DFT results

Compound, Symmetry, experiment, Functional, Remark, E_form [eV/atom]
Sr6Pb2SO, Fm-3m, -, LDA, -, -1.56
ordered RbNa0.5Li0.5Se, P-4m2, -, LDA, doubtful: it includes the strain energy of another functional's geometry, -1.17
ScZrTi2Sb2, I4mm, -, LDA, -, -0.76
ordered Mg0.2Zn0.8Se0.4Te0.6, R3m, -, PBEsol, -, -0.55
NaTlCdTe2, C2/m, -, optB88-vdW, -, -0.56
ordered V2Te0.5Se0.5, Imma, -, rVV10, -, -0.25
Y2PtO2, I4/mmm, -, AM05, -, -2.51
Pb3Zn3Te4Se2, P1, -, LDA, doubtful: it includes the strain energy of another functional's geometry, -0.19
HfRuGa5, P4/mmm, -, PBEsol, -, -0.40
beta-selenium(IV) oxide, -, SeO2 (P42/mbc): formation enthalpy = -230 kJ/mol (298 K), SCAN+rVV10, -, -0.83
Al6AsN5, P31m, -, PBEsol, -, -1.15
Na2ZnSnTe4, I-4, -, MACE-MPA-0 (machine-learned potential), -, -0.55
ilmenite MnIrO3, -, -, SCAN, not the ground state; doubtful: it includes the strain energy of another functional's geometry, -1.27
Ca2CN2O, R-3m, -, PBEsol, -, -1.63
Mo4SiC2P, P-6m2, -, BEEF-vdW, -, -0.16
YHfAu2Ge2, P-3m1, -, HSE06, doubtful: it includes the strain energy of another functional's geometry, -0.63
W3Fe, Cmmm, -, LDA, doubtful: it includes the strain energy of another functional's geometry, 0.11
ZnSi, Pnma, -, HSE06, doubtful: it includes the strain energy of another functional's geometry, 0.31
K3TaS2Se2, Fmm2, -, r2SCAN+D3(BJ), doubtful: it includes the strain energy of another functional's geometry, -1.43
ordered CdGeAs0.5PSb0.5, C2, -, PBEsol, -, -0.02
Cs2HgSnS4, C2, -, PBEsol, -, -0.79
ordered Al0.25Ga0.75OF, P-6m2, -, LDA, -, -2.70
ScRhCuZn, F-43m, -, OFR2, -, -0.46
Fr4ClBr3, Pm-3m, -, PBEsol, -, -1.83